Simulation summary

According to DFT (r2SCAN), a Si dangling bond (backed by three O) near the interface of SiO2 on Si(001) (3.1 Å into the amorphous SiO2 from interface 1, total charge 0, reaction: Si-H + H2O → Si-OH + H2) (remark: one path at one site in one model; only H's modes are counted; not checked against measurements) has a zero-point vibrational energy (ZPVE) correction to the forward barrier height, with H of -0.130 eV, a zero-point vibrational energy (ZPVE) correction to the forward barrier height, deuterium case of -0.092 eV, a change in reverse barrier height due to zero-point energy, H case of 0.060 eV, a zero-point energy correction to the reverse barrier for deuterium of 0.042 eV, a change in reaction energy due to zero-point energy, for hydrogen of -0.189 eV and a ZPE correction to ΔE_rxn with D in place of H of -0.134 eV.
At the binary-encounter-Bethe (BEB) theory on G0W0 levels//ωB97X-D3(BJ) level, gaseous AlH3(OH2) (name: aquatrihydridoaluminium) (remark: not checked against measurements) shows an electron energy at the ionization cross section maximum of 63 eV.
At the DFT (r2SCAN) level, an O atom (bonded to 4 In; 2.88 Å from the defect) at interstitial H (charge +1; as a hydroxyl; nearest metals Zn at 2.4 Å, In at 2.6 Å, In at 2.7 Å, In at 2.7 Å and Zn at 3.0 Å) in amorphous indium zinc oxide with an atomic In:Zn ratio of 2:1 (remark: not checked against measurements; a learned potential made the glass; includes a lasting rearrangement of the glass; without the cell's charged background, about 0.2 eV higher per unit of positive charge; with the core hole its sign may differ) shows an O 1s XPS binding energy shift (initial-state approximation) referenced to the mean of all O sites in the defect-free film of -0.15 eV and an initial-state O 1s core-level binding energy shift relative to the same atom in the defect-free structure of 0.04 eV.
At the DFT (r2SCAN) level, cobalt at the Σ9 (114)[1-10] symmetric tilt grain boundary in fcc iridium (Ir substitutional site, 1.7 Å off the boundary plane, 1 solute/1.25 nm²) (remark: this method missed its lab check) shows a segregation energy ΔE_seg from a bulk Ir substitutional site (negative if bound) of -0.10 eV.